DFT results

formula; symmetry; theory; result
Rb2AgAuI6; P21/c; r2SCAN+rVV10; ΔEf -0.79 eV per atom
ZrLi2N2; P-3m1, No. 164; r²SCAN; atomic volume 10.1 Å3/atom